Compound	System	Functional	Remark	Result
gaseous C6HF5⁺	doublet, cation of: pentafluorobenzene	ωB97X-D3(BJ)	-	Hirshfeld q_min(F) 0.01 e; most positive fluorine Hirshfeld atomic charge 0.05 e; least positive Hirshfeld partial charge on a single carbon atom bearing no hydrogen 0.08 e; maximum partial charge (Hirshfeld) on one C with no bonded H neighbors 0.17 e; total Hirshfeld charge of the CH moiety 0.09 e; lowest spin population on an individual fluorine atom from Hirshfeld analysis -0.02
gaseous C5F12⁻	doublet, much stretched, anion of: perfluoropentane	ωB97X-D3(BJ)	-	Hirshfeld q_min(F) -0.46 e; most positive fluorine Hirshfeld atomic charge -0.07 e; Hirshfeld q_min(C) -0.07 e; most positive carbon Hirshfeld atomic charge 0.18 e; lowest spin population on an individual fluorine atom from Hirshfeld analysis 0.00; highest F Hirshfeld spin population 0.29
gaseous C2F5COF⁻	doublet, anion of: pentafluoropropionyl fluoride	ωB97X-D3(BJ)	-	Hirshfeld q_min(F) -0.21 e; most positive fluorine Hirshfeld atomic charge -0.08 e; Hirshfeld q_min(C) -0.09 e; most positive carbon Hirshfeld atomic charge 0.17 e; Hirshfeld charge q(O) -0.41 e; lowest spin population on an individual fluorine atom from Hirshfeld analysis 0.00
gaseous CF3OCF=CF2⁺	doublet, cation of: perfluoro(methyl vinyl ether)	ωB97X-D3(BJ)	-	Hirshfeld q_min(F) -0.01 e; most positive fluorine Hirshfeld atomic charge 0.07 e; Hirshfeld q_min(C) 0.25 e; most positive carbon Hirshfeld atomic charge 0.35 e; Hirshfeld charge q(O) -0.07 e; lowest spin population on an individual fluorine atom from Hirshfeld analysis 0.00
gaseous CH2FCHF2⁻	doublet, in loosely held pieces, anion of: 1,1,2-trifluoroethane	ωB97X-D3(BJ)	the ion is at best metastable	Hirshfeld q_min(F) -0.67 e; most positive fluorine Hirshfeld atomic charge -0.15 e; unpaired spin population on each fluorine from Hirshfeld analysis 0.02
gaseous CHF2CF2CH2F⁺	doublet, cation of: 1,1,2,2,3-pentafluoropropane	ωB97X-D3(BJ)	-	Hirshfeld q_min(F) -0.05 e; most positive fluorine Hirshfeld atomic charge 0.04 e; total Hirshfeld charge of the CH₂ moiety 0.27 e; charge from Hirshfeld population analysis on the C atom with no H attached 0.22 e; total Hirshfeld charge of the CH moiety 0.38 e; lowest spin population on an individual fluorine atom from Hirshfeld analysis 0.00
gaseous CHF2CF2⁺	singlet, cation of: 1,1,2,2-tetrafluoroethyl radical	ωB97X-D3(BJ)	-	Hirshfeld q_min(F) -0.01 e; most positive fluorine Hirshfeld atomic charge 0.14 e; charge from Hirshfeld population analysis on the C atom with no H attached 0.43 e; total Hirshfeld charge of the CH moiety 0.32 e
gaseous C2F3Cl⁻	doublet, anion of: chlorotrifluoroethylene	ωB97X-D3(BJ)	-	Hirshfeld q_min(F) -0.12 e; most positive fluorine Hirshfeld atomic charge -0.10 e; Hirshfeld q_min(C) -0.13 e; most positive carbon Hirshfeld atomic charge 0.01 e; Hirshfeld charge q(Cl) -0.55 e; lowest spin population on an individual fluorine atom from Hirshfeld analysis 0.00
gaseous tfac	name: the neutral radical of the trifluoroacetylacetonato ligand	ωB97X-D3(BJ)	-	Hirshfeld q_min(F) -0.09 e; most positive fluorine Hirshfeld atomic charge -0.07 e; Hirshfeld spin population on the CH₃ group -0.01; lowest Hirshfeld spin population on one C atom that bears no H -0.01; highest Hirshfeld spin population on one C atom that bears no H 0.01; lowest spin population on an individual oxygen atom from Hirshfeld analysis 0.19
gaseous 1-C4F8	name: octafluoro-1-butene	ωB97X-D3(BJ)	-	Hirshfeld q_min(F) -0.06 e; most positive fluorine Hirshfeld atomic charge -0.03 e; Hirshfeld q_min(C) -0.03 e; most positive carbon Hirshfeld atomic charge 0.20 e
gaseous CF3CHFCHF2	name: 1,1,1,2,3,3-hexafluoropropane	ωB97X-D3(BJ)	-	Hirshfeld q_min(F) -0.09 e; most positive fluorine Hirshfeld atomic charge -0.07 e; least positive CH fragment charge (Hirshfeld) 0.07 e; highest net charge on an individual CH group from Hirshfeld population analysis 0.18 e; charge from Hirshfeld population analysis on the C atom with no H attached 0.20 e
gaseous CF3CH2OCF2CHF2⁻	doublet, in loosely held pieces, anion of: 1,1,2,2-tetrafluoroethyl 2,2,2-trifluoroethyl ether	ωB97X-D3(BJ)	-	Hirshfeld q_min(F) -0.21 e; most positive fluorine Hirshfeld atomic charge -0.09 e; Hirshfeld charge q(O) -0.42 e; lowest spin population on an individual fluorine atom from Hirshfeld analysis 0.00; highest F Hirshfeld spin population 0.03; Hirshfeld ρs(O) 0.00
gaseous CF3CHFCHF2⁺	doublet, cation of: 1,1,1,2,3,3-hexafluoropropane	ωB97X-D3(BJ)	-	Hirshfeld q_min(F) -0.03 e; most positive fluorine Hirshfeld atomic charge 0.06 e; least positive CH fragment charge (Hirshfeld) 0.26 e; highest net charge on an individual CH group from Hirshfeld population analysis 0.42 e; charge from Hirshfeld population analysis on the C atom with no H attached 0.23 e; lowest spin population on an individual fluorine atom from Hirshfeld analysis 0.00
gaseous CF3OH	name: trifluoromethanol	ωB97X-D3(BJ)	-	Hirshfeld q_min(F) -0.10 e; most positive fluorine Hirshfeld atomic charge -0.07 e; Hirshfeld charge q(C) 0.27 e; total Hirshfeld charge of the OH moiety 0.00 e
gaseous N2F4⁻	doublet, in loosely held pieces, anion of: tetrafluorohydrazine	ωB97X-D3(BJ)	-	Hirshfeld q_min(F) -0.38 e; most positive fluorine Hirshfeld atomic charge -0.09 e; Hirshfeld net atomic charge on each nitrogen -0.03 e; lowest spin population on an individual fluorine atom from Hirshfeld analysis 0.00; highest F Hirshfeld spin population 0.41; unpaired spin population on each nitrogen from Hirshfeld analysis 0.10
gaseous CF3CH=CF2⁻	doublet, anion of: 1,1,3,3,3-pentafluoropropene	ωB97X-D3(BJ)	-	Hirshfeld q_min(F) -0.17 e; most positive fluorine Hirshfeld atomic charge -0.14 e; least positive Hirshfeld partial charge on a single carbon atom bearing no hydrogen -0.06 e; maximum partial charge (Hirshfeld) on one C with no bonded H neighbors 0.14 e; total Hirshfeld charge of the CH moiety -0.32 e; lowest spin population on an individual fluorine atom from Hirshfeld analysis 0.01